Simulation summary

Sn2SeTe3 [P3m1]; PBE+D3(BJ); ΔHf: -0.10 eV per atom
BiSe2 [C2/m]; SCAN (remark: doubtful: it includes the strain energy of another functional's geometry); ΔHf: -0.21 eV per atom
AsAl2BN4 [Cm]; optB88-vdW (remark: doubtful: it includes the strain energy of another functional's geometry); ΔHf: -0.64 eV per atom
Ba2TiZrO6 [P4/mmm]; PBEsol (remark: doubtful: it includes the strain energy of another functional's geometry); ΔHf: -3.28 eV per atom
In2GaAlO6 [Cm]; optB88-vdW; ΔHf: -2.19 eV per atom
TaWSi2 [R-3m]; PET-OMAD-S (machine-learned potential) (remark: doubtful: it relaxed to a cell whose proportions differ from the given one's by over 8%); ΔHf: 0.21 eV per atom
W3PtS5Se3 [P3m1]; LDA (remark: doubtful: it includes the strain energy of another functional's geometry); ΔHf: -0.62 eV per atom
NbMoTe4 [P-6m2]; r2SCAN+rVV10 (remark: doubtful: it includes the strain energy of another functional's geometry); ΔHf: -0.40 eV per atom
InGa2PBi2 [I-4m2]; LDA; ΔHf: -0.01 eV per atom
ScSbSTe2 [Cm]; PET-OMAD-S (machine-learned potential); ΔHf: -0.77 eV per atom
Nb2AsP [Cc]; r2SCAN+rVV10 (remark: doubtful: it includes the strain energy of another functional's geometry); ΔHf: -0.94 eV per atom
ZnPb3 [Fm-3m]; PBE; ΔHf: 0.12 eV per atom
InAl3O6 [Cm]; TPSS (remark: doubtful: it includes the strain energy of another functional's geometry); ΔHf: -2.60 eV per atom
Y9Fe10Si10 [Immm]; PBE; ΔHf: -0.60 eV per atom
BaLaInO4 [I4mm]; revPBE (remark: doubtful: it includes the strain energy of another functional's geometry); ΔHf: -2.32 eV per atom
TaRuCo2 [P4/mmm]; LDA; ΔHf: -0.25 eV per atom